{"formula": "Ni3SnTe5", "sg": "P2/m", "xc": "r2SCAN", "states at the Fermi level [per eV per atom]": 0.55}
{"formula": "MgZn2-type Os₂Dy", "xc": "r2SCAN", "volume [Å³ per atom]": 17.8}
{"formula": "Zn₂Zr₂Hf", "sg": "P4/mbm", "xc": "r2SCAN", "permittivity at 633 nm (ε1)": -1.9, "permittivity at 633 nm (ε2)": 11}
{"formula": "Pt₂RuCr", "sg": "P4/mmm", "xc": "r2SCAN", "plasma frequency [eV]": 5.67, "rms Fermi velocity [×10⁵ m/s]": 4.17, "resistivity times mean free path [×10⁻¹⁶ Ω m²]": 7.09, "lowest plasma frequency [eV]": 5.51, "highest plasma frequency [eV]": 5.97, "resistivity times mean free path along best axis [×10⁻¹⁶ Ω m²]": 6.41}
{"formula": "Bi₂Pd₃Ca", "sg": "C2/m", "xc": "r2SCAN", "elastic constant (C11) [GPa]": 112, "elastic constant (C12) [GPa]": 55.3, "elastic constant (C13) [GPa]": 70.5, "elastic constant (C22) [GPa]": 111, "elastic constant (C23) [GPa]": 50.3, "elastic constant (C33) [GPa]": 109}
{"formula": "ZnLa₆Sb₂", "sg": "P-62m", "xc": "r²SCAN+rVV10", "mean Bader charge (La) [e]": 0.90, "mean Bader charge (Zn) [e]": -1.69, "mean Bader charge (Sb) [e]": -1.84}
{"formula": "In₄GeS₃", "sg": "Pmmn", "xc": "r²SCAN+rVV10", "reflectance (450 nm) [%]": 37, "reflectance (550 nm) [%]": 35, "reflectance (633 nm) [%]": 36, "reflectance (650 nm) [%]": 36}
{"formula": "BaMg2PtGa", "sg": "P4/mmm", "xc": "r2SCAN", "states at the Fermi level [per eV per atom]": 0.27}